acid hydrolysis of the Ge–O bond in the GeO2 cluster model GeCl3-OGeH3 by aqueous H3O⁺, 3 added explicit waters, c(etchant) = 1 mol/L, along the associative path by ωB97M-V/C-PCM//B3LYP-D4 (remark: this method missed its lab check; in ωB97M-V/SMD it lies below a neighboring minimum, so is no barrier from that side) -> G_rel of the 2nd TS (H transfer, 25 °C, reference: reactants at infinite separation) 72.5 kJ/mol, free energy of the third activated complex (H transfer) relative to the sum of the individual reactant free energies at 25 °C 72.8 kJ/mol
Y2CoGa8 in P4/mmm, r2SCAN structure by r2SCAN with spin–orbit coupling + Boltzmann transport with a constant mean free path (remark: not checked against measurements) -> three-axis-averaged transverse orbital Δρ/ρ(0) at Bℓ = 100 T nm (ℓ the mean free path) 2.6 %, three-axis-averaged transverse orbital Δρ/ρ(0) at Bℓ = 1000 T nm (ℓ the mean free path) 58 %, longitudinal orbital MR (three-axis average, field × mean free path = 100 T nm) 1.2 %, longitudinal orbital MR (three-axis average, field × mean free path = 1000 T nm) 17 %